a-Al2O3 with 7.2 F/nm², reaction AlH* + F* + SiH4(g) → AlH2* + SiH3F(g) at a top Al atom (originally bonded to 2 O and 2 F), 1.11 nm² cell
functional: HSE06-D3(BJ)//r2SCAN+rVV10
remark: not checked against measurements; a state may be metastable; one patch of a glass that a learned potential made; the surface is metastable, as it has a lower form
reaction energy ΔE for taking up the ligand: 0.95 eV

α-AlF3(01-12) with one added AlF3 unit, reaction Al(SCH3)* + F* + CH3SH(g) → Al(SCH3)2* + HF(g) at the added Al atom (originally bonded to 5 F), 1.92 nm² cell
functional: rev-vdW-DF2//r2SCAN+rVV10
remark: not checked against measurements
reaction energy ΔE for taking up the ligand: 0.46 eV